Simulation summary

When a substitutional As impurity at the P site in Ga₂PSb in I-42d (1-in-10 replacement) is calculated with r2SCAN, the substitution energy E_sub is 0.08 eV.

We ran WC on a substitutional Ga impurity at the Ge site (site 6 of 8) in SnGe₈Si₃ in P1 (1-in-16 replacement) (remark: doubtful: it includes the strain energy of another functional's geometry) and found that its substitution energy E_sub is 0.25 eV.

When a substitutional Tl impurity at the Cd site (site 2 of 4) in Cd₄S₃Te in Pm (1-in-16 replacement) is calculated with r2SCAN, the substitution energy E_sub is 1.42 eV.

When a substitutional Zr impurity at the Al site in Co₂AlSi₂ in P-3m1 (1-in-9 replacement) is calculated with r2SCAN+rVV10, the substitution energy E_sub is 1.06 eV.

When Cu substituting for Ni (next to 12 Al) in Ni3Al8 in C2/m (1 in 9) is calculated with LDA (remark: doubtful: it includes the strain energy of another functional's geometry), the substitution energy E_sub is 0.81 eV.

We ran LDA on a substitutional Nb impurity at the Ta site (4-fold site) in Ta₂W₂S₇Te in P1 (1-in-4 replacement) (remark: doubtful: it includes the strain energy of another functional's geometry) and found that its substitution energy E_sub is -0.06 eV.

When a substitutional S impurity at the Se site (site 2 of 2) in MoSeTe in Imm2 (1-in-8 replacement) is calculated with HSE06 (remark: doubtful: it includes the strain energy of another functional's geometry), the substitution energy E_sub is -0.27 eV.

When a substitutional Bi impurity at the Mg site in MgTe in R-3m (1-in-14 replacement) is calculated with r2SCAN+D3(BJ), the substitution energy E_sub is 2.81 eV.

When a substitutional Zn impurity at the Al site (next to 12 Al) in NiAl₇ in Fm-3m (1-in-28 replacement) is calculated with PET-OMat-S (machine-learned potential), the substitution energy E_sub is 0.15 eV.

We ran r2SCAN on a substitutional P impurity at the Se site in TlAuSe in C2/m (1-in-12 replacement) and found that its substitution energy E_sub is 1.49 eV.

We ran vdW-DF2 on a substitutional Cd impurity at the Cu site (site 3 of 3) in Cu₅Si₂S₇ in P1 (1-in-10 replacement) (remark: doubtful: it includes the strain energy of another functional's geometry) and found that its substitution energy E_sub is -0.64 eV.

We ran PBEsol on a substitutional Mg impurity at the Sn site in chalcopyrite CdSnAs₂ (1-in-8 replacement) and found that its substitution energy E_sub is 0.50 eV.